Computed values

DFT-HSE06 gives AuLa3S6 (P-1, No. 2) (-2.4% biaxial strain in the (001) plane) a unit-cell edge length a of 4.454 angstrom, a unit cell dimension b of 6.684 angstrom, a unit cell dimension c of 8.787 angstrom, a ρ of 5.254 g cm⁻³, an average nearest-neighbour interatomic distance of 2.590 angstrom and a minimum first-shell coordination distance d_min of S of 2.351 angstrom.